DFT results

| Compound | Space group | System | Functional | Remark | Result |
|---|---|---|---|---|---|
| epsilon-tellurium tetraiodide | - | - | rSCAN | - | hole effective mass (harmonic mean over directions) 1.487 m0 |
| TlNa2Bi | Pmmn | - | DFT-PBEsol | - | θD^el 169.2 K |
| AgPd5 | C2/m | - | optB86b-vdW | - | calculated band-gap energy 0.00 eV |
| ScB2YN4 | Pmm2 | - | SOGGA | without LO-TO splitting | ω_max(Γ) 768 cm^-1 |
| La2Cu2Au3 | C2/m | on the lattice of La2Pd2Au3 | DFT-PBEsol | - | N(E) within ~0.2 eV of EF 0.661 states/eV per atom |
| Pb4GeSi7 | P3m1 | - | PET-OMat-S (machine-learned potential) | without LO-TO splitting | ω_max(Γ) 495 cm^-1 |
| Ti2Sr2P2OF2 | I4/mmm | - | DFT (LDA) | - | N(E) within ~0.2 eV of EF 0.446 states/eV per atom |
| PbGa4Zn3Sr2 | P-4m2 | [110] axis strained by +1.6%, remaining dimensions unchanged | DFT-PBEsol | - | N(E) within ~0.2 eV of EF 0.336 states/eV per atom; energy relative to the unstrained structure 1.516 meV atom⁻¹; applied uniaxial stress (σ > 0 for tension) 1.457 GPa |
| SnAl5Pd3Ru3 | Cmm2 | - | PET-OMAD-S (machine-learned potential) | - | ΔEf -0.74 eV/atom |
| carbon dioxide | P42/mnm | at 8 GPa | r²SCAN+D3(BJ) | doubtful | hole effective mass (harmonic mean over directions) 1.810 m0 |
| PdUSb2 | P4/nmm | - | DFT-r2SCAN | - | cell volume per atom 23.3 Å³ per atom |
| AlInY2N4 | C2/m | - | DFT-PBEsol | - | static k value 44.1 |